DFT results

single Ir adatom on 1.5% biaxially tensile-strained Cu(111)
functional: RPBE
remark: not checked against measurements; functionals disagree on its spin
hopping diffusion barrier E_hop along the lowest-barrier direction: 0.076 eV